Simulation summary

formula  space group  theory  remark  mixing energy relative to Y₂NiGa and Y₂NiAl in the P4/mmm structure [meV per atom]
Y₈Ni₄AlGa₃  I4/mmm, #139  BEEF-vdW  doubtful: it includes the strain energy of another functional's geometry  1.656